Simulation summary

Task: estimate the r2SCAN+rVV10 result for V6Mo3MnCr2 in Cmmm, #65 (-1.2% uniaxial strain along [010]).
Answer: density of states N(E) averaged over approximately E_F ± 0.4 eV 0.744 states/eV per atom, elastic strain energy 0.787 meV atom⁻¹ and uniaxial stress σ (positive in tension) -1.769 GPa